Computed values

CaRhSiN [No. 129], (100) face, 7.7 Å slab by rVV10 -> vacuum work function 3.9 eV
MgYAuAg [No. 216], (110) face, 7.3 Å slab by GGA-PBEsol -> vacuum work function 3.5 eV
TaNi2Al3 [P4/mmm], (110) surface, 6.1 Å film by WC -> vacuum work function 4.4 eV
Y6Al2N [No. 225], (111) face, 16.4 Å slab by r²SCAN+SOC -> vacuum work function 3.5 eV
ScZr2Zn5 [No. 139], (100) face, 8.9 Å slab by LDA -> vacuum work function 3.7 eV
Y4TaN5 [No. 79], (110) face, 21.1 Å slab by GGA-PBEsol -> vacuum work function 2.2 eV
TiMoN2 [No. 164], (10-10) face, 4.9 Å slab by GGA-PBEsol -> vacuum work function 4.4 eV
MoPt3Pd3 [No. 176], (0001) face, 9.0 Å slab by GGA-PBEsol -> vacuum work function 5.3 eV
ScCo [Pm-3m], (110) surface, 13.0 Å film by HSE (remark: doubtful) -> vacuum work function 4.1 eV
Zr8NO2, thin (10-10)-oriented layer, ≈12-Å-thick layer with the outermost O substituted by Se, indices in the ordered crystal's lattice basis by vdW-DF -> vacuum work function 3.1 eV
BaZrP2 [No. 166], (11-20) face, 9.8 Å slab by optB86b-vdW -> vacuum work function 3.5 eV
NiNbO4 [C2/m], (001) surface, 12.2 Å film by r²SCAN -> vacuum work function 6.5 eV
NbW, thin (010)-oriented layer, t_film ≈ 11 Å, surface ∥ parent {100}_cubic by HSE -> vacuum work function 3.8 eV
Zr2ZnAl [Amm2], (010) surface, 5.0 Å film by r²SCAN+rVV10+SOC -> vacuum work function 3.4 eV
kotulskite (palladium monotelluride), (10-10) face, 7.2 Å slab by r²SCAN+rVV10 -> vacuum work function 4.9 eV
ZrGe3 [No. 63], (001) face, 9.6 Å slab by LDA -> vacuum work function 4.4 eV